Simulation summary

[DFT-r2SCAN] monoclinic Sr2CdPbTe4 (space group No. 10): mean distance between the cadmium site and the 6 closest atoms = 3.149 angstrom